First-principles data

## silicon, In–O defect pair (In_{Si}–O_{i}), charge +1, atom: O with 2 Si at 1.64 to 1.68 Å, part of the defect
r2SCAN ΔSCF results
remark: such values missed their lab check; one k-point can split like atoms by about 0.3 eV; less sure, as charge may have moved towards the hole
O 1s core-level binding energy shift relative to interstitial O in charge state 0: 0.76 eV
O 1s XPS shift due to final-state effects (referenced to interstitial oxygen in the 0 charge state): -0.42 eV